Compound  Space group  Theory  net magnetization [Bohr magnetons per atom]
Ca3 Pt1 Si5  P-62m  r2SCAN meta-GGA  0.00